[MACE-MPA-0 (machine-learned potential)] V3MnLi2O8 (space group R3m), P = 2 GPa, initial space group R3: enthalpy with the R3m phase taken as zero = 0.00 meV atom⁻¹
[PET-MAD-S 1.6 (machine-learned potential)] ZnS (space group F-43m), external pressure of 12 GPa: enthalpy with the R3m phase taken as zero = -1.81 meV atom⁻¹
[GGA-PBEsol] WS2 (space group P-3m1), external pressure of 3 GPa (remark: doubtful: it includes the strain energy of another functional's geometry): enthalpy with the R3m phase taken as zero = 293.2 meV atom⁻¹